Relaxed structures from a DFT study of these cases:
- the reaction Zr(CH3COO)2* + F* + CH3COOH(g) → Zr(CH3COO)3* + HF(g) at a top Zr atom (originally bonded to 6 F; already out on the surface, 6.4 Å from its lattice site) on fluorinated monoclinic ZrO2(-111), with 18.0 F per nm²
- the reaction Zr(CH3COO)3* + F* → Zr vacancy + ZrF(CH3COO)3(g) at a top Zr atom (originally bonded to 6 F; already out on the surface, 6.4 Å from its lattice site) on fluorinated monoclinic ZrO2(-111), with 18.0 F per nm²
- the reaction Zr* + 4 F* → Zr vacancy + ZrF4(g) at a top Zr atom (originally bonded to 6 F; already out on the surface, 6.4 Å from its lattice site) on fluorinated monoclinic ZrO2(-111), with 18.0 F per nm²
- the reaction Zr* + 4 F* + 3 CH3COOH(g) → Zr vacancy + ZrF(CH3COO)3(g) + 3 HF(g) at a top Zr atom (originally bonded to 6 F; already out on the surface, 6.4 Å from its lattice site) on fluorinated monoclinic ZrO2(-111), with 18.0 F per nm²
- a top Zr atom (originally bonded to 6 F; already out on the surface, 6.4 Å from its lattice site) carrying 2 CH3COO (the surface has 2 F fewer) on fluorinated monoclinic ZrO2(-111), with 18.0 F per nm²
- a top Zr atom (originally bonded to 6 F; already out on the surface, 6.4 Å from its lattice site) carrying 3 CH3COO (the surface has 3 F fewer) on fluorinated monoclinic ZrO2(-111), with 18.0 F per nm²

They can include metastable forms and reference structures, such as a clean host or a free molecule. Learned potentials proposed many of the starting structures, and made any amorphous part.

A slab (C6F45H9O54Zr36), relaxed in r2SCAN+rVV10 with the first 48 atoms held:
150
Lattice="11.9703 0 0 -4.9808 11.1149 0 0 0 30" pbc="T T F"
F 9.416 1.998 6.005
F 3.769 5.708 6.004
F -1.879 9.416 6
F 6.556 1.361 6.582
F 0.907 5.067 6.582
F 7.224 8.771 6.582
F 2.499 2.951 6.812
F 8.819 6.657 6.812
F 3.168 10.36 6.813
F -0.054 2.424 6.918
F 6.268 6.127 6.92
F 0.618 9.832 6.919
F 1.662 0.015 7.116
F 7.983 3.722 7.116
F 2.332 7.427 7.116
F 10.669 0.321 7.457
F 5.018 4.027 7.457
F -0.633 7.733 7.457
Zr 9.733 2.516 7.792
Zr 4.082 6.221 7.793
Zr -1.568 9.925 7.79
O 4.276 0.652 7.855
O -1.375 4.358 7.854
O 4.945 8.062 7.856
Zr 6.382 0.217 8.083
Zr 0.73 3.923 8.081
Zr 7.05 7.628 8.082
Zr 3.832 2.529 8.253
Zr -1.818 6.235 8.253
Zr 4.502 9.94 8.254
F 8.421 0.907 8.529
F 2.77 4.612 8.528
F -2.88 8.319 8.529
Zr 0.496 0.382 8.725
Zr 6.815 4.087 8.724
Zr 1.165 7.793 8.724
F 1.828 2.098 8.913
F 8.149 5.802 8.914
F 2.499 9.507 8.915
O 5.924 2.207 8.965
O 0.273 5.912 8.964
O 6.593 9.617 8.966
O -0.662 2.122 9.224
O 5.658 5.827 9.225
O 0.008 9.533 9.225
O 8.57 3.279 9.473
O 2.92 6.984 9.473
O -2.73 10.69 9.473
O 3.84 2.955 10.204
O -1.809 6.643 10.21
O 4.53 10.407 10.195
O 6.671 0.236 10.537
O 1.006 3.946 10.54
O 7.338 7.633 10.556
O 0.225 0.304 10.828
O 6.553 4.009 10.821
O 0.899 7.701 10.848
Zr 5.546 2.025 11.141
Zr -0.108 5.738 11.16
Zr 6.222 9.438 11.154
O 4.251 0.461 11.284
Zr -0.262 2.358 11.294
O -1.398 4.148 11.35
Zr 6.035 6.073 11.348
O 4.908 7.872 11.258
Zr 0.395 9.782 11.354
Zr 8.613 3.544 11.489
Zr 2.968 7.255 11.52
Zr -2.687 10.967 11.542
O 9.759 1.748 11.629
O 4.065 5.445 11.577
O -1.57 9.143 11.572
Zr 8.454 0.154 11.772
Zr 2.805 3.843 11.804
Zr -2.851 7.577 11.788
O 2.477 9.314 12.048
O 1.749 1.905 12.089
O 8.095 5.564 12.101
O 7.346 1.999 12.328
O 1.662 5.669 12.399
O -3.972 9.4 12.358
O 4.537 2.951 12.686
O -1.162 6.594 12.716
O 5.143 10.284 12.684
F -0.182 2.72 13.393
O 6.05 6.458 13.4
O 0.484 10.124 13.396
O 2.704 0.069 13.631
F 8.847 3.716 13.69
O 3.258 7.43 13.652
O 2.445 3.711 13.938
O -3.245 7.444 13.903
O 8.091 0.026 13.961
Zr 7.694 5.552 14.191
F 0.767 7.582 14.197
Zr 2.163 9.23 14.156
O 0.173 0.162 14.262
Zr 1.483 1.702 14.25
Zr 7.545 2.019 14.626
O 6.566 3.868 14.573
Zr 2.089 5.719 14.565
F 6.263 8.848 14.617
Zr -3.554 9.5 14.641
O 5.644 1.424 14.706
Zr 4.581 3.361 14.732
Zr -1.283 7.029 14.739
Zr 5.233 10.885 14.699
F 9.74 1.72 14.824
F 0.065 5.315 14.762
O -1.496 9.015 14.883
O 4.123 5.35 14.974
Zr -0.651 10.921 15.149
Zr 4.887 7.199 15.182
F 3.97 9.238 15.346
F 3.279 1.819 15.364
F 9.384 5.562 15.456
F 6.722 6.312 15.817
F 1.16 9.834 15.807
F 2.535 7.228 15.933
F 0.738 2.454 15.993
F -2.854 10.963 15.957
F -3.814 8.572 16.299
F 1.969 4.725 16.437
F 7.759 1.821 16.516
F 5.7 10.762 16.559
O -0.569 7.177 16.706
O 4.763 3.317 16.824
F 4.488 0.132 17.031
F 4.897 7.451 17.061
O -0.252 5.208 17.634
C -0.12 6.457 17.656
C 4.219 2.837 17.869
Zr 0.991 3.498 17.913
O 2.971 2.749 17.991
O -1.027 2.749 18.199
H 1.626 7.284 18.448
H 6.074 2.109 18.608
O 0.663 1.487 18.706
C -0.599 1.649 18.694
H 9.472 0.722 18.795
C 0.585 7.154 18.766
H 0.162 8.146 18.913
C 5.099 2.403 18.989
H 5.878 10.77 19.192
C 10.443 0.655 19.281
H 4.624 1.596 19.54
F 1.376 4.247 19.626
H 5.226 3.256 19.662
H 0.574 6.559 19.675
H 10.323 0.896 20.341

A slab (C6F45H9O54Zr36), relaxed in r2SCAN+rVV10 with the first 48 atoms held:
150
Lattice="11.9703 0 0 -4.9808 11.1149 0 0 0 30" pbc="T T F"
F 9.416 1.998 6.005
F 3.769 5.708 6.004
F -1.879 9.416 6
F 6.556 1.361 6.582
F 0.907 5.067 6.582
F 7.224 8.771 6.582
F 2.499 2.951 6.812
F 8.819 6.657 6.812
F 3.168 10.36 6.813
F -0.054 2.424 6.918
F 6.268 6.127 6.92
F 0.618 9.832 6.919
F 1.662 0.015 7.116
F 7.983 3.722 7.116
F 2.332 7.427 7.116
F 10.669 0.321 7.457
F 5.018 4.027 7.457
F -0.633 7.733 7.457
Zr 9.733 2.516 7.792
Zr 4.082 6.221 7.793
Zr -1.568 9.925 7.79
O 4.276 0.652 7.855
O -1.375 4.358 7.854
O 4.945 8.062 7.856
Zr 6.382 0.217 8.083
Zr 0.73 3.923 8.081
Zr 7.05 7.628 8.082
Zr 3.832 2.529 8.253
Zr -1.818 6.235 8.253
Zr 4.502 9.94 8.254
F 8.421 0.907 8.529
F 2.77 4.612 8.528
F -2.88 8.319 8.529
Zr 0.496 0.382 8.725
Zr 6.815 4.087 8.724
Zr 1.165 7.793 8.724
F 1.828 2.098 8.913
F 8.149 5.802 8.914
F 2.499 9.507 8.915
O 5.924 2.207 8.965
O 0.273 5.912 8.964
O 6.593 9.617 8.966
O -0.662 2.122 9.224
O 5.658 5.827 9.225
O 0.008 9.533 9.225
O 8.57 3.279 9.473
O 2.92 6.984 9.473
O -2.73 10.69 9.473
O 3.84 2.955 10.214
O -1.811 6.64 10.2
O 4.526 10.402 10.19
O 6.67 0.252 10.549
O 1.011 3.938 10.55
O 7.329 7.622 10.542
O 0.227 0.308 10.824
O 6.551 4.003 10.822
O 0.899 7.705 10.842
Zr 6.218 9.431 11.134
Zr 5.544 2.041 11.167
Zr -0.106 5.74 11.156
O 4.251 0.465 11.287
Zr -0.259 2.358 11.297
O -1.396 4.151 11.345
O 4.916 7.867 11.269
Zr 6.033 6.063 11.357
Zr 0.391 9.783 11.351
Zr 8.613 3.547 11.491
Zr 2.968 7.256 11.52
Zr -2.688 10.974 11.532
O 9.757 1.75 11.626
O 4.069 5.438 11.582
O -1.571 9.153 11.574
Zr 8.439 0.171 11.765
Zr 2.803 3.841 11.824
Zr -2.855 7.573 11.772
O 1.753 1.901 12.113
O 8.086 5.553 12.116
O 2.466 9.319 12.051
O -3.976 9.389 12.328
O 7.361 2.016 12.381
O 1.681 5.679 12.382
O 4.517 2.933 12.713
O -1.17 6.637 12.671
O 5.131 10.294 12.663
F -0.201 2.695 13.386
O 6.024 6.403 13.427
O 0.491 10.139 13.405
O 2.703 0.034 13.628
O 3.309 7.459 13.633
F 8.954 3.716 13.689
O 8.111 0.055 13.931
O -3.265 7.44 13.875
O 2.413 3.73 13.981
O 0.173 0.126 14.133
F 0.792 7.592 14.085
Zr 7.687 5.525 14.214
Zr 2.196 9.234 14.165
Zr 1.477 1.69 14.275
O 6.586 3.802 14.439
F 5.644 1.389 14.54
F 0.006 5.271 14.487
F 6.25 8.797 14.542
Zr 2.015 5.746 14.581
Zr -3.594 9.478 14.577
Zr 5.254 10.878 14.636
Zr 7.77 2.071 14.702
Zr -1.261 7.021 14.714
Zr 4.576 3.452 14.768
O -1.54 9.019 14.909
O 4.044 5.367 15.081
Zr -0.694 10.839 15.095
O 9.765 1.618 15.169
Zr 4.867 7.209 15.183
F 3.337 1.806 15.325
F 3.991 9.314 15.386
F 9.4 5.622 15.466
F 6.675 6.242 15.835
F 1.098 9.753 15.785
F 0.395 2.217 15.894
F 2.567 7.363 15.86
F -2.99 11.018 15.911
F 8.509 3.368 16.282
F 8.142 8.54 16.25
O 7.22 1.05 16.417
F -0.321 7.058 16.417
O 1.66 4.932 16.5
F 5.073 3.155 16.604
O 6.046 10.578 16.591
O -0.426 4.322 16.937
F 4.37 0.011 16.98
Zr 10.363 2.609 17.039
F 4.954 7.579 17.049
C 0.696 4.773 17.307
C 7.74 0.822 17.57
C 6.55 10.989 17.684
O 8.914 1.14 17.844
O 11.479 1.093 18.017
H 1.595 10.287 18.189
H -3.698 9.99 18.311
H 6.808 9.026 18.447
C 6.892 0.14 18.581
C 7.216 10.023 18.591
H 5.978 0.719 18.714
F 9.886 3.353 18.729
C 0.906 5.146 18.731
H 0.856 6.237 18.771
H 1.903 4.85 19.054
H 0.128 4.728 19.365
H 7.433 0.029 19.515
H 7.137 10.363 19.62

A slab (C6F45H9O54Zr36), relaxed in r2SCAN+rVV10 with the first 48 atoms held:
150
Lattice="11.9703 0 0 -4.9808 11.1149 0 0 0 30" pbc="T T F"
F 9.416 1.998 6.005
F 3.769 5.708 6.004
F -1.879 9.416 6
F 6.556 1.361 6.582
F 0.907 5.067 6.582
F 7.224 8.771 6.582
F 2.499 2.951 6.812
F 8.819 6.657 6.812
F 3.168 10.36 6.813
F -0.054 2.424 6.918
F 6.268 6.127 6.92
F 0.618 9.832 6.919
F 1.662 0.015 7.116
F 7.983 3.722 7.116
F 2.332 7.427 7.116
F 10.669 0.321 7.457
F 5.018 4.027 7.457
F -0.633 7.733 7.457
Zr 9.733 2.516 7.792
Zr 4.082 6.221 7.793
Zr -1.568 9.925 7.79
O 4.276 0.652 7.855
O -1.375 4.358 7.854
O 4.945 8.062 7.856
Zr 6.382 0.217 8.083
Zr 0.73 3.923 8.081
Zr 7.05 7.628 8.082
Zr 3.832 2.529 8.253
Zr -1.818 6.235 8.253
Zr 4.502 9.94 8.254
F 8.421 0.907 8.529
F 2.77 4.612 8.528
F -2.88 8.319 8.529
Zr 0.496 0.382 8.725
Zr 6.815 4.087 8.724
Zr 1.165 7.793 8.724
F 1.828 2.098 8.913
F 8.149 5.802 8.914
F 2.499 9.507 8.915
O 5.924 2.207 8.965
O 0.273 5.912 8.964
O 6.593 9.617 8.966
O -0.662 2.122 9.224
O 5.658 5.827 9.225
O 0.008 9.533 9.225
O 8.57 3.279 9.473
O 2.92 6.984 9.473
O -2.73 10.69 9.473
O 3.836 2.956 10.214
O -1.808 6.637 10.204
O 4.531 10.407 10.187
O 6.664 0.259 10.54
O 7.334 7.628 10.534
O 1.01 3.929 10.554
O 0.226 0.305 10.823
O 6.551 4.006 10.821
O 0.896 7.701 10.844
Zr 6.222 9.42 11.119
Zr 5.535 2.048 11.16
Zr -0.092 5.737 11.166
O 4.911 7.868 11.247
O 4.249 0.463 11.291
Zr -0.26 2.355 11.301
O -1.394 4.151 11.349
Zr 0.388 9.781 11.342
Zr 6.03 6.07 11.352
Zr 8.616 3.555 11.487
Zr 2.961 7.247 11.539
Zr -2.69 10.973 11.529
O 9.754 1.749 11.625
O 4.075 5.44 11.591
O -1.577 9.152 11.573
Zr 8.429 0.173 11.745
Zr 2.796 3.85 11.838
Zr -2.85 7.567 11.772
O 2.454 9.329 12.027
O 1.752 1.887 12.123
O 8.083 5.563 12.106
O -3.983 9.389 12.332
O 7.36 2.02 12.375
O 1.681 5.671 12.389
O 4.518 2.93 12.71
O -1.158 6.635 12.685
O 5.126 10.279 12.656
F -0.192 2.694 13.39
O 6.044 6.47 13.418
O 0.474 10.111 13.403
O 2.701 0.024 13.638
O 3.337 7.532 13.636
F 8.943 3.743 13.679
O 8.099 0.05 13.899
O -3.258 7.448 13.876
O 2.408 3.69 13.97
O 0.161 0.133 14.137
F 0.821 7.555 14.149
Zr 2.198 9.242 14.147
Zr 7.673 5.543 14.206
Zr 1.484 1.687 14.28
O 6.572 3.813 14.392
F 5.646 1.371 14.523
F -0.033 5.219 14.544
F 6.239 8.845 14.613
Zr -3.584 9.482 14.564
Zr 5.238 10.853 14.589
Zr 7.737 2.087 14.659
Zr 1.98 5.683 14.718
Zr -1.254 7 14.728
Zr 4.565 3.44 14.761
O -1.545 9.011 14.935
O 9.753 1.638 15.027
O 4.086 5.358 15.003
Zr -0.687 10.821 15.097
Zr 4.85 7.209 15.18
F 3.342 1.789 15.34
F 3.968 9.355 15.424
F 9.349 5.658 15.496
F 6.653 6.218 15.836
F 1.104 9.738 15.784
F 0.34 2.277 15.913
F 2.667 7.28 15.921
F -3.035 11.045 15.91
F 8.503 3.296 16.244
F 8.12 8.574 16.257
O 7.255 0.997 16.386
F 1.832 4.754 16.372
F -0.298 7.048 16.414
F 5.156 3.119 16.571
O 5.975 10.996 16.648
Zr 10.385 2.35 16.888
F 5.036 7.678 17.027
F -0.627 11.088 16.986
O -0.884 4.321 17.119
C 7.706 0.859 17.572
C 11.501 0.018 17.811
O 8.885 1.166 17.878
C -1.502 4.509 18.234
H -3.88 9.837 18.242
O -0.423 1.181 18.295
H 6.511 9.066 18.279
H 1.467 10.435 18.277
H -2.181 6.475 18.424
C 7.05 9.971 18.55
C 6.803 0.298 18.606
H 5.916 0.931 18.667
O 9.812 3.525 18.684
H -0.476 6.276 18.782
C -1.455 5.821 18.916
H 7.312 0.235 19.562
H 7.018 10.175 19.617
H -1.727 5.711 19.962
